Simulation summary

[HSE06] monoclinic hafnium(IV) oxide, Sr at the Hf position, net spin 0 μB at charge 0 and 1 μB at charge -1, in a metastable form at charge 0 (remark: one charge is never the lowest (negative U); from an extrapolated curve; such barriers missed their lab check, and real ones can be far lower): classical barrier to electron trapping by the defect in charge state 0, from configuration-coordinate curves = 0.01 eV, Marcus-theory energy barrier to electron capture, initial charge 0 = 0.06 eV
[HSE06] diamond cubic Si in Fd-3m, interstitial Ta, net spin 2 μB at charge +1 and 1 μB at charge 0 (remark: the spin is unsure; from an extrapolated curve; such barriers missed their lab check, and real ones can be far lower): classical barrier to electron trapping by the defect in charge state +1, from configuration-coordinate curves = 0.64 eV, hole capture barrier Eb (classical, CCD, initial charge state q = 0) = 1.14 eV
[r2SCAN] α-quartz SiO2 in P3221, C on Si's site, net spin 1 μB at charge -1 and 0 μB at charge -2 (remark: it has rearranged away from the named sites; one charge is never the lowest (negative U); the same atoms are lower as another defect; a lower electronic state was found; such barriers missed their lab check, and real ones can be far lower): classical barrier to electron trapping by the defect in charge state -1, from configuration-coordinate curves = 0.44 eV, Marcus-theory energy barrier to electron capture, initial charge -1 = 0.38 eV
[r2SCAN] 4H-carborundum, vacancy–vacancy defect pair (V_C–V_Si), on the hexagonal site of Si and the quasi-cubic site of C, net spin 1 μB at charge +1 and 2 μB at charge 0 (remark: the spin is unsure; may be a broken-symmetry spin state; such barriers missed their lab check, and real ones can be far lower): hole capture barrier Eb (classical, CCD, initial charge state q = 0) = 0.16 eV, Marcus barrier for valence-band hole capture by the 0 charge state = 0.15 eV